Computed values

CoNiSi2 (P21), +2.4% biaxial strain in the (010) plane
functional: BLYP
remark: doubtful: the average over energy may be far from the value at the Fermi level itself, and can even change the other way
density of states within about 0.2 eV of the Fermi level: 0.405 states/eV per atom

Sc4Pt2PdNi (R-3m), external pressure of 12 GPa
functional: SOGGA11
density of states within about 0.2 eV of the Fermi level: 0.618 states/eV per atom

Pt2NiSn (P4/mmm)
functional: GAM
density of states within about 0.2 eV of the Fermi level: 0.456 states/eV per atom
mean Fermi velocity: 2.028 10⁵ m/s
shear modulus (Hill average): 88.51 GPa
Young's modulus (Hill average): 225.6 GPa
elastic constant C11: 243.5 GPa
elastic constant C12: 125.2 GPa

Zr2Cr2CN3 (Imm2), in the Zr2Mo2CN3 lattice
functional: r2SCAN meta-GGA
density of states within about 0.2 eV of the Fermi level: 0.432 states/eV per atom
spin polarisation near the Fermi level: 43.02 %
largest spin moment on one atom: 1.698 μB

Co2Pb5 (R-3m), in the Pt2Pb5 lattice
functional: optB88-vdW
density of states within about 0.2 eV of the Fermi level: 0.877 states/eV per atom

RhCu2 (Cmcm)
functional: r2SCAN+rVV10
density of states within about 0.2 eV of the Fermi level: 1.001 states/eV per atom

KRuF2Cl2 (P4/mmm)
functional: r2SCAN meta-GGA
density of states within about 0.2 eV of the Fermi level: 0.467 states/eV per atom
spin polarisation near the Fermi level: -94.84 %
largest spin moment on one atom: 0.835 μB

Mn2Fe3Co2Pt (C2/m), uniaxial [001] strain of +3.6%
functional: DFT-LDA
density of states within about 0.2 eV of the Fermi level: 0.768 states/eV per atom
spin polarisation near the Fermi level: 16.21 %
largest spin moment on one atom: 2.945 μB